Computed values

At the DFT (r2SCAN) level, BaCaSi4 in Pbam shows a mean Bader charge (Ba) of 1.23 e, a mean Bader charge (Ca) of 1.31 e and a mean Bader charge (Si) of -0.63 e.
At the r²SCAN+rVV10 level, Sr2Pd3Bi3 in Immm shows a mean Bader charge (Sr) of 1.43 e, a mean Bader charge (Pd) of -0.63 e and a mean Bader charge (Bi) of -0.33 e.
According to DFT (r2SCAN), HfPtIn in No. 190 has a mean Bader charge (Hf) of 1.75 e, a mean Bader charge (Pt) of -1.92 e and a mean Bader charge (In) of 0.17 e.
According to r²SCAN+rVV10, Li₃PaSn₂Te₆ in No. 12 has a mean Bader charge (Li) of 0.90 e, a mean Bader charge (Pa) of 1.89 e, a mean Bader charge (Sn) of 0.76 e and a mean Bader charge (Te) of -1.02 e.
At the r²SCAN+U level, Ac₂CoRhO₆ in No. 14 shows a mean Bader charge (Co) of 1.44 e, a mean Bader charge (Rh) of 1.53 e, a mean Bader charge (Ac) of 2.29 e and a mean Bader charge (O) of -1.26 e.
At the r²SCAN+rVV10 level, C₁₅H₁₀CsNO₅ in No. 4 shows a mean Bader charge (Cs) of 0.91 e, a mean Bader charge (C) of 0.35 e, a mean Bader charge (O) of -1.25 e, a mean Bader charge (N) of -1.25 e and a mean Bader charge (H) of 0.13 e.
At the r²SCAN+U level, Ca₂CuPo₄O₁₀Cl₂ in No. 2 shows a mean Bader charge (Ca) of 1.65 e, a mean Bader charge (Cu) of 1.18 e, a mean Bader charge (Po) of 2.29 e, a mean Bader charge (Cl) of -0.76 e and a mean Bader charge (O) of -1.21 e.
At the DFT (r2SCAN) level, La₂Ni₅C₃ in No. 127 shows a mean Bader charge (La) of 1.56 e, a mean Bader charge (Ni) of -0.06 e and a mean Bader charge (C) of -0.94 e.
According to DFT (r2SCAN), Bi₃Mg₂Nb₃O₁₄ in No. 166 has a mean Bader charge (Bi) of 2.03 e, a mean Bader charge (Mg) of 1.78 e, a mean Bader charge (Nb) of 2.91 e and a mean Bader charge (O) of -1.31 e.
According to DFT (r2SCAN), LaRuIrB₂ in No. 119 has a mean Bader charge (La) of 1.64 e, a mean Bader charge (Ru) of -0.32 e, a mean Bader charge (Ir) of -0.84 e and a mean Bader charge (B) of -0.24 e.
At the DFT (r2SCAN) level, cubic K₂NiFe(CN)₆ shows a mean Bader charge (K) of 0.93 e, a mean Bader charge (Ni) of 1.40 e, a mean Bader charge (Fe) of 1.04 e, a mean Bader charge (C) of 0.81 e and a mean Bader charge (N) of -1.53 e.
According to DFT (r2SCAN), SrIr₂Si₂ in No. 129 has a mean Bader charge (Sr) of 1.38 e, a mean Bader charge (Ir) of -1.67 e and a mean Bader charge (Si) of 0.98 e.
According to r²SCAN+rVV10, UHf₃Se₈ in No. 12 has a mean Bader charge (U) of 1.94 e, a mean Bader charge (Hf) of 2.08 e and a mean Bader charge (Se) of -1.02 e.
According to DFT (r2SCAN), ordered Sr₀.₅Ca₀.₅NiIn₂ in No. 38 has a mean Bader charge (Sr) of 1.31 e, a mean Bader charge (Ca) of 1.37 e, a mean Bader charge (Ni) of -0.77 e and a mean Bader charge (In) of -0.29 e.
At the DFT (r2SCAN) level, Zr₄Mn₇Ge₆ in No. 229 shows a mean Bader charge (Zr) of 1.41 e, a mean Bader charge (Mn) of 0.10 e and a mean Bader charge (Ge) of -1.06 e.
At the DFT (r2SCAN) level, ScZn₂In in No. 63 shows a mean Bader charge (Sc) of 1.42 e, a mean Bader charge (Zn) of -0.45 e and a mean Bader charge (In) of -0.53 e.
According to r²SCAN+rVV10, C₁₇H₁₅N₅O₂ in No. 1 has a mean Bader charge (C) of 0.30 e, a mean Bader charge (H) of 0.15 e, a mean Bader charge (O) of -0.86 e and a mean Bader charge (N) of -1.12 e.
At the r²SCAN+rVV10 level, Ba₂GaGeTe₅ in No. 36 shows a mean Bader charge (Ba) of 1.38 e, a mean Bader charge (Ga) of 0.67 e, a mean Bader charge (Ge) of 0.48 e and a mean Bader charge (Te) of -0.78 e.
At the DFT (r2SCAN) level, Fr₃EuF₆ in No. 166 shows a mean Bader charge (Fr) of 0.93 e, a mean Bader charge (Eu) of 2.25 e and a mean Bader charge (F) of -0.84 e.
According to DFT (r2SCAN), GdHg in No. 221 has a mean Bader charge (Gd) of 1.35 e and a mean Bader charge (Hg) of -1.35 e.
At the r²SCAN+rVV10 level, C₄H₂O₄ in No. 11 shows a mean Bader charge (C) of 0.90 e, a mean Bader charge (H) of 0.66 e and a mean Bader charge (O) of -1.23 e.
According to r²SCAN+rVV10, La4InTe2Se in P2/m has a mean Bader charge (La) of 1.50 e, a mean Bader charge (In) of -1.72 e, a mean Bader charge (Te) of -1.39 e and a mean Bader charge (Se) of -1.48 e.
According to r²SCAN+rVV10, ZrSnSe₂S₂ in No. 31 has a mean Bader charge (Zr) of 2.18 e, a mean Bader charge (Sn) of 1.47 e, a mean Bader charge (Se) of -0.76 e and a mean Bader charge (S) of -1.06 e.
According to DFT (r2SCAN), La3CoAg in Pnma has a mean Bader charge (La) of 1.00 e, a mean Bader charge (Co) of -1.60 e and a mean Bader charge (Ag) of -1.41 e.
At the r²SCAN+rVV10 level, C₃₂H₃₀Cu₂N₆O₆ in No. 2 shows a mean Bader charge (N) of -1.31 e, a mean Bader charge (H) of 0.10 e, a mean Bader charge (Cu) of 1.12 e, a mean Bader charge (C) of 0.32 e and a mean Bader charge (O) of -1.25 e.
According to DFT (r2SCAN), ZrTa₂Nb in No. 123 has a mean Bader charge (Zr) of 0.91 e, a mean Bader charge (Ta) of -0.47 e and a mean Bader charge (Nb) of 0.03 e.
According to DFT (r2SCAN), ordered Zr₀.₂₅Ti₀.₇₅Zn₂ in No. 156 has a mean Bader charge (Zr) of 1.23 e, a mean Bader charge (Ti) of 1.07 e and a mean Bader charge (Zn) of -0.56 e.
According to r²SCAN+rVV10, CsHgScCl6 in P312 has a mean Bader charge (Cs) of 0.90 e, a mean Bader charge (Hg) of 0.98 e, a mean Bader charge (Sc) of 2.03 e and a mean Bader charge (Cl) of -0.65 e.
At the r²SCAN+U level, Mg2Co3O8 in P-1 shows a mean Bader charge (Mg) of 1.77 e, a mean Bader charge (Co) of 1.68 e and a mean Bader charge (O) of -1.07 e.
At the DFT (r2SCAN) level, Ti5FeRh4 in P4/mmm shows a mean Bader charge (Ti) of 1.39 e, a mean Bader charge (Fe) of -1.21 e and a mean Bader charge (Rh) of -1.44 e.
At the DFT (r2SCAN) level, ZrTiFe in No. 74 shows a mean Bader charge (Zr) of 0.97 e, a mean Bader charge (Ti) of 0.52 e and a mean Bader charge (Fe) of -1.49 e.
At the r²SCAN+rVV10 level, C₃₆H₂₄N₆O₈S₄Zn₂ in No. 2 shows a mean Bader charge (N) of -1.31 e, a mean Bader charge (H) of 0.08 e, a mean Bader charge (Zn) of 1.38 e, a mean Bader charge (C) of 0.36 e, a mean Bader charge (O) of -1.26 e and a mean Bader charge (S) of 0.10 e.